According to DFT-r2SCAN, LiCa4Ni3H12 (Im-3m, no. 229) has a heat of formation of -0.51 eV per atom.